First-principles data

Compound & Space group & System & Theory & Result \\
\hline
Ba2NF & R-3m & external pressure of 4 GPa & BEEF-vdW & volume per atom 22.2 Å3/atom \\
SnGe4SSe4 & R3m & [0001] axis strained uniaxially by -3% & HSE06 & computed bandgap energy 0.58 eV \\
HfNb4Mo & Amm2 & - & SevenNet-0 (machine-learned potential) & bulk elastic modulus 174 GPa \\
Zr3PbO8 & I-42m & - & r2SCAN & heat of formation -3.01 eV atom⁻¹ \\